Computed values

Formula  Symmetry  System  Functional  Remark  Ordinary low-field Hall coefficient R<sub>H</sub> for B ∥ a at 295 K (negative for electrons) [×10⁻¹⁰ m³/C]  R<sub>H</sub> (ordinary, B → 0, B ∥ c, T = 295 K, negative if electron-like) [×10⁻¹⁰ m³/C]  Ordinary Hall effect (OHE) coefficient averaged over orientations at 295 K (weak field, negative for electrons) [×10⁻¹⁰ m³/C]
F<sub>6</sub>Hg<sub>3</sub>Nb  P-31m, no. 162  geometry optimized at the r²SCAN level  LAK + Boltzmann transport with a constant relaxation time  the same calculation in r2SCAN missed its lab check on Hall coefficients for a constant mean free path; without dispersion, so weakly bound layers or chains may lie too far apart; the mean Hall coefficient's sign depends on the scattering that is assumed; may not be converged; so anisotropic that a polycrystal's value can lie far from the mean; numerically unsure, as it hardly conducts in one direction  -4.08  -2.13  -3.43